Simulation summary

Crystal  Symmetry  Case  Functional  Result
La4LiGaO8  C2/m, #12  -  SevenNet-0+D3(BJ) (machine-learned potential)  E_f -3.12 eV atom⁻¹
AlBN2  Cm, #8  -1% biaxial strain in the (001) plane  PBE  lowest zone-centre optic mode frequency (negative when imaginary) 134.6 cm⁻¹; mean electronic dielectric constant ε_∞ 5.129; orientationally averaged refractive index in the long-wavelength limit 2.265